DFT results

compound, symmetry, case, method, remark, result
In_ad on free-standing ML phosphorene, -, -, dielectric-dependent range-separated hybrid r²SCAN, depends on the cell's size; such values missed their lab check, (+/0) defect level above the top of the valence band 1.30 eV; (+/0) defect level below the bottom of the conduction band 0.85 eV; charge-state transition energy E(+1/0) on the absolute vacuum scale -4.46 eV; (0/−) defect level above the top of the valence band 2.33 eV; (0/−) defect level below the bottom of the conduction band -0.17 eV; charge-state transition energy E(0/-1) on the absolute vacuum scale -3.43 eV
"thermal ALD of Rh on Rh(211) from Rh(C2H4)2Cp, then O3, then H2", -, "doses: 10 Pa for 2 s then 100 Pa for 10 s then 100 Pa for 10 s, with 5 s purges", a mean-field microkinetic model on RPBE//rev-vdW-DF2 (worse than guessing on published processes), "this model missed its lab check; every site acts as a step edge in the model; the precursor already loosens a ligand as it lands; the model has no sink for the precursor's carbon, so any that stays limits growth; saturation is unsure, as dense layers rebuild the surface; etching; that may be false, as this functional puts deposition too far uphill; the outcome rests on a by-product's vapour pressure, which is very unsure; etching may be this functional's error", net Rh loading per cycle at T = 400 °C -2.6 atoms/nm²
Nb2B3, Cmcm, -, TASK, not checked against measurements, "SF, summed over both spins 28.3 Å⁻²; Fermi velocity averaged over the Fermi surface 7.43 ×10⁵ m/s; N(EF) 0.258 states/(eV atom)"
gaseous LaCl, -, -, PBE0-D3(BJ), a ground state's spin is unsure, permanent dipole moment 3.88 D; E(HOMO) -4.20 eV; calculated HOMO-LUMO energy gap 2.44 eV; zero point energy 2.0 kJ mol⁻¹; S⦵(298 K) 257 J/(mol K); harmonic frequency of the strongest IR band 327 cm^-1
am-InGaZnO4, -, "O atom (bonded to 1 Ga and 2 Zn; to 1 In, 1 Ga and 2 Zn without the defect; 2.96 Å from the defect) at an O vacancy holding one H (charge -1; as H on metal; the missing O was bonded to 1 Ga and 2 Zn; nearest metals Ga at 1.7 Å, Zn at 1.9 Å, Zn at 2.1 Å, Ga at 3.2 Å and Ga at 3.6 Å)", r²SCAN, "such values missed their lab check; a learned potential made the glass; it may ionize in a larger cell; metals trap two of the electrons, and in HSE06 such forms are almost never as stable as charge +1", ¹⁷O quadrupole coupling constant (C_Q) 3.86 MHz; quadrupolar asymmetry parameter ηQ 0.89
am-Ga2O3, -, "Ga atom (neighbours O at 1.91, 1.94, 1.94, 2.00 and 2.08 Å; nearest metal Ga at 2.84 Å; 5.34 Å from the defect) at interstitial H (charge 0; as a hydroxyl; nearest metals Ga at 2.2 Å, Ga at 2.6 Å, Ga at 2.7 Å, Ga at 2.7 Å and Ga at 2.7 Å)", r²SCAN, a learned potential made the glass; this form is never the stable one in HSE06, s contribution to the local spin moment in the PAW sphere 0.005 electrons; p component of the local spin magnetization in the PAW sphere 0.003 electrons; atomic d spin population ρd within the PAW radius 0.001 electrons
oxygen vacancy near the a-HfO2/a-InGaZn4O7 interface, -, "a-HfO2 side, 5.5 Å from interface 2, site with 4 Hf nearest neighbors, Fermi level at the valence band maximum of a-InGaZn4O7, O2 molecule reference", r²SCAN, one site in one model; a nearby site is lower; a lower state of another sort isn't counted; not converged with the cell's size; a lower structure may be missing; not checked against measurements, "formation energy, charge state +2 0.18 eV"
gas-phase reaction SnH3(OMe) → SnH4 + HCHO, -, -, CCSD(T)//PBE0-D3(BJ), not checked against measurements, ΔH_rxn at 298 K 95.2 kJ mol⁻¹